Calculated properties

* tetragonal YSn2N3 (I4/mmm, tetragonal): DFT-PBEsol ΔEf -0.28 eV atom⁻¹